| Formula | Space group | Case | Theory | Remark | Result |
|---|---|---|---|---|---|
| rhombohedral PtNi₂Si₄ (platinum nickel silicide) | R3̄m, no. 166 | at 9 GPa | MACE-MPA-0 (machine-learned potential) | - | lowest optical phonon at the zone centre (negative if imaginary) 86.65 cm⁻¹ |
| trigonal HgSiAsH | P3m1, no. 156 | - | LDA | - | computed smallest direct gap 1.669 eV |
| tetragonal intermetallic V₂In | I4/mmm, no. 139 | -3% biaxial strain in the (001) plane | PBEsol+DMFT | - | largest lasting moment of a d shell in the paramagnet 0.235 μB; largest instantaneous moment of a d shell 1.911 μB; mass enhancement of the quasiparticles 1.349 |
| Sn3Si3N8 | R-3m | - | PBEsol | - | static dielectric constant 15.4 |
| orthorhombic intermetallic Mn₂InGa₂ | Cmmm, no. 65 | - | PBEsol | not the ground state; without LO-TO splitting | highest zone-center phonon frequency 268 cm-1 |
| tetragonal TaNb₅Si₂ (tantalum niobium silicide) | P4̄m2, no. 115 | - | AM05 | - | density of states within about 0.4 eV of the Fermi level 1.041 states/eV per atom; energy of mixing from Nb3Si and Ta3Si in the Pm-3n structure 0.101 meV/atom |
| rhombohedral AuInS₂ (gold indium sulfide) | R3̄m, no. 166 | - | PBEsol | without LO-TO splitting | highest zone-center phonon frequency 420 cm-1 |
| hexagonal Sc₂N (scandium nitride) | P6₃mc, no. 186 | +3.6% biaxial strain in the (11-20) plane | r²SCAN | - | density of states within about 0.2 eV of the Fermi level 0.787 states/eV per atom; energy relative to the unstrained cell 28.17 meV/atom; mean in-plane stress, positive in tension 7.309 GPa |
| ZrPt2S5Se | P3m1 | - | vdW-DF3-opt2 | - | volume 19.9 Å³/atom |
| cubic intermetallic ZrV₄Hf | F4̄3m, no. 216 | - | PET-MAD-S 1.6 (machine-learned potential) | - | formation energy 0.06 eV/atom |
| cubic Fr₂LuAgBr₆ (francium lutetium silver bromide) | Fm3̄m, no. 225 | +1.5% uniaxial strain along [110] | r²SCAN | - | volume 35.5 Å³/atom |
| rhombohedral SnPb₃Se₃Te | R3m, no. 160 | - | MACE-MPA-0 (machine-learned potential) | - | elastic constant C44 31.59 GPa; Poisson's ratio (Hill average) 0.288; longitudinal speed of sound in a polycrystal 3.075 km/s; transverse speed of sound in a polycrystal 1.677 km/s; elastic Debye temperature 177.6 K |